Task: estimate the HSE06 ΔSCF on r2SCAN+rVV10 geometries result for an N atom (bonded to 2 H and C, and to Hf of the surface) of intact adsorbed tBuNH2 on a-HfO2 functionalized with OH at 6.7 groups/nm² (coverage 0.84 × 10¹⁴ cm⁻²) (remark: not checked against measurements; one small patch, and a learned potential made the glass).
Answer: core-level N 1s binding-energy shift (relative to N bonded to 2 H and C in gaseous tBuNH2) -0.28 eV

Task: estimate the HSE06 ΔSCF on r2SCAN geometries result for the H_i–B_N complex in hexagonal BN (at the measured lattice, charge -1, atom: N with 3 B at 1.42 to 1.46 Å, 2.6 Å from the defect) (remark: such values missed their lab check).
Answer: N 1s BE shift vs. pristine crystal -1.38 eV